Simulation summary

| Compound | Theory | Conduction band offset Ec(In0.125Al0.875P) − Ec(In0.25Al0.75As0.5P0.5) [eV] | Valence band offset Ev(In0.25Al0.75As0.5P0.5) − Ev(In0.125Al0.875P) [eV] | Calculated energy gap of In0.25Al0.75As0.5P0.5 [eV] | Calculated energy gap of In0.125Al0.875P [eV] |
|---|---|---|---|---|---|
| In0.25Al0.75As0.5P0.5/InAlP (In fraction 0.125), pseudomorphic on GaAs(001) | HSE06 with spin–orbit coupling | -0.316 | 0.227 | 2.04 | 1.95 |